{"compound": "gas-phase reaction RuCl3 → RuCl2 + Cl", "method": "CCSD(T)//PBE0-D3(BJ)", "remark": "not checked against measurements; spin-orbit coupling is treated only roughly; the program warned about an electronic state", "enthalpy of bond dissociation at 298 K [kJ mol⁻¹]": 209.8}